Computed values

Task: estimate the HSE06 result for Sn<sub>2</sub>Cd<sub>2</sub>STe<sub>2</sub>Se in Pm (on the lattice of Sn2Ge2STe2Se).
Answer: electronic DOS in a window of about ±0.2 eV centered on the Fermi energy 0.070 states/eV per atom

Q: What does PBEsol give for WMo<sub>2</sub>C<sub>3</sub> in Cm?
A: The electronic DOS in a window of about ±0.2 eV centered on the Fermi energy is 0.195 states/eV per atom, the isotropic shear modulus μ (Hill approximation) is 270.2 GPa, the Hill-averaged Young's modulus is 656.9 GPa, the orientationally averaged unscreened plasma frequency is 3.946 eV, the direction-averaged ρλ is 18.30 10⁻¹⁶ Ω m² and the ν (Hill average) is 0.216.

Task: estimate the r²SCAN result for ZrAl2Si in I4/mmm.
Answer: electronic DOS in a window of about ±0.2 eV centered on the Fermi energy 0.392 states/eV per atom, Fermi-surface average of v<sub>F</sub> 5.525 10⁵ m/s, isotropic shear modulus μ (Hill approximation) 82.93 GPa, Hill-averaged Young's modulus 201.5 GPa, elastic stiffness constant C<sub>11</sub> 220.4 GPa and elastic stiffness constant C<sub>12</sub> 116.8 GPa

Task: estimate the LDA result for MgAgAl in Cmcm (on the lattice of MgCuAl).
Answer: electronic DOS in a window of about ±0.2 eV centered on the Fermi energy 0.279 states/eV per atom

Task: estimate the optB88-vdW result for WZrGe2 in P-6m2 (on the lattice of WTiGe2) (remark: doubtful).
Answer: electronic DOS in a window of about ±0.2 eV centered on the Fermi energy 0.568 states/eV per atom

Q: What does HISS give for WIr<sub>3</sub> in Pm-3m?
A: The electronic DOS in a window of about ±0.2 eV centered on the Fermi energy is 0.481 states/eV per atom and the Fermi-surface average of v<sub>F</sub> is 5.796 10⁵ m/s.

Task: estimate the LDA (VWN) result for Mg<sub>2</sub>NiCu<sub>3</sub> in R-3m.
Answer: electronic DOS in a window of about ±0.2 eV centered on the Fermi energy 0.351 states/eV per atom

Q: What does WC give for Cu5InSb in P4/mmm?
A: The electronic DOS in a window of about ±0.2 eV centered on the Fermi energy is 0.325 states/eV per atom.

Q: What does PBEsol give for Y<sub>2</sub>ScIn<sub>2</sub> in Immm?
A: The electronic DOS in a window of about ±0.2 eV centered on the Fermi energy is 1.101 states/eV per atom, the isotropic shear modulus μ (Hill approximation) is 31.71 GPa, the Hill-averaged Young's modulus is 81.33 GPa, the orientationally averaged unscreened plasma frequency is 2.743 eV, the direction-averaged ρλ is 18.37 10⁻¹⁶ Ω m² and the ν (Hill average) is 0.282.

Q: What does PBEsol give for Sc<sub>3</sub>AgIn<sub>2</sub> in P4/mmm?
A: The electronic DOS in a window of about ±0.2 eV centered on the Fermi energy is 0.858 states/eV per atom, the orientationally averaged unscreened plasma frequency is 3.003 eV, the intraband plasma energy for polarisation parallel to the basal plane is 2.985 eV, the c-axis Drude plasma frequency is 3.037 eV, the direction-averaged ρλ is 17.40 10⁻¹⁶ Ω m² and the basal-plane ρλ is 18.48 10⁻¹⁶ Ω m².

Task: estimate the WC result for Y<sub>6</sub>Al<sub>2</sub>C in Fm-3m.
Answer: electronic DOS in a window of about ±0.2 eV centered on the Fermi energy 0.672 states/eV per atom

Task: estimate the SCAN result for PtPdZn in I4mm.
Answer: electronic DOS in a window of about ±0.2 eV centered on the Fermi energy 0.362 states/eV per atom and Fermi-surface average of v<sub>F</sub> 8.539 10⁵ m/s